Calculated properties

When Zn3Cd3S2Se4 in Cm, No. 8 is calculated with DFT (PBEsol), the electron effective mass is 0.09 mₑ.